Q: What does r2SCAN on r2SCAN+rVV10 geometries give for a free-standing (100) film of 4 cation layers cut from cubic (fluorite, Fm-3m) CeO2 (bare) (remark: not checked against measurements)?
A: The surface energy σ (mean of both faces) is 1.64 J m⁻², the relative energy with respect to bulk fluorite (Fm-3m) is 754.5 meV per cation and the abs(E$_{vac}$(top face) − E$_{vac}$(bottom face)) is 0.01 eV.

Q: What does LDA on r2SCAN+rVV10 geometries give for an isolated slab of 6 cation layers cleaved from bulk rutile GeO$_{2}$ (P42/mnm) along the (101) plane (cell: 2×1, cell area: 46 Å², H$_{2}$O uptake: 6 per face per cell) (remark: the same calculation in r2SCAN+rVV10 missed its lab check)?
A: The surface energy σ (mean of both faces, relative to the crystal and free H2O at 0 K) is -1.63 J m⁻² and the adsorption energy per H$_{2}$O relative to the bare film (negative if favorable) is -1.721 eV.

Q: What does one-shot HSE06 on r2SCAN+rVV10 orbitals and geometries give for an isolated (0001)-oriented La$_{2}$O$_{3}$ film with 6 cation layers, taken from the hexagonal P-3m1 structure (indexing cell: 3.9 × 3.9 × 6.1 Å, supercell: 2×2, surfaces: bare) (remark: not checked against measurements)?
A: The surface energy σ (mean of both faces) is 0.72 J m⁻² and the film energy relative to the bulk hexagonal (P-3m1) phase is 200.8 meV per cation.

Q: What does r2SCAN on r2SCAN+rVV10 geometries give for the 6-cation-layer free-standing (0001) slab of hexagonal wurtzite GaN (P63mc) (2×2 periodicity, 1 N³⁻ per 35 Å² cell added to the positive termination and stripped from the negative one) (remark: not checked against measurements; unsure, as the film's gap is nearly or fully closed in r2SCAN+rVV10)?
A: The surface energy σ (mean of both faces) is 2.80 J m⁻², the E − E$_{bulk}$(wurtzite, P63mc) is 511.9 meV per cation, the per-pair energy of adding charges to the surfaces of the bare film (negative means energetically favourable) is -2.171 eV and the vacuum level difference between the polar faces (positive minus negative) is -1.12 eV.

Task: estimate the PBEsol on r2SCAN+rVV10 geometries result for a freestanding (100)-oriented ZrO$_{2}$ thin film 3 cation layers thick, cut from the ferroelectric orthorhombic Pca2_1 phase (polar c axis, bare surfaces) (remark: not checked against measurements; it may have no barrier to the lower form; only metastable).
Answer: surface energy σ (mean of both faces) 1.79 J m⁻², energy with respect to the bulk monoclinic (P21/c) phase 1012.5 meV per cation and abs(E$_{vac}$(top face) − E$_{vac}$(bottom face)) 0.19 eV

Task: estimate the one-shot HSE06 on r2SCAN+rVV10 orbitals and geometries result for a slab model of the monoclinic HfO$_{2}$ (010) surface (P21/c, free-standing, 5 cation layers) (pristine surface) (remark: not checked against measurements).
Answer: surface energy σ (mean of both faces) 1.44 J m⁻² and energy with respect to the bulk monoclinic (P21/c) phase 474.1 meV per cation

Q: What does HSE06 on r2SCAN+rVV10 geometries give for a Pbcn Hf$_{0.5}$Zr$_{0.5}$O$_{2}$ (100) slab in vacuum (6 cation layers) (indices defined for lattice constants 4.9, 5.7, 5.2 Å, hafnium and zirconium occupying alternate planes, double-sided adsorption with 1 HF per side in a 30 Å² cell) (remark: not checked against measurements)?
A: The surface energy σ (mean of both faces, relative to the crystal and free HF at 0 K) is 0.58 J m⁻², the E − E$_{ref}$ (ref.: bulk monoclinic P21/c with isolated HF at 0 K) is 263.1 meV per cation and the polymorph energy of the bulk from which the slab was cut, measured from the monoclinic (P21/c) bulk is 84.1 meV per cation.

Measurements on Co (phase not stated) find a mean surface energy of 2.282 J/m² (high temperature, printed temperature unit doubtful).
Task: estimate the RPBE on rescaled PBEsol geometries result for the (20-21) surface of Co in P63/mmc (unreconstructed, terrace ending in a close pair of planes, vicinal to (10-11), lowest-energy edge termination in PBEsol, whose least coordinated atom is Co with 8 neighbours) (remark: not checked against measurements).
Answer: surface energy σ 2.14 J m⁻²